{"compound": "Ba8SbAs3H4", "space_group": "I4mm", "method": "mBEEF", "remark": "doubtful: it includes the strain energy of another functional's geometry", "ΔE_mix vs. P4/nmm Ba2SbH and P4/nmm Ba2AsH [meV/atom]": 6.008}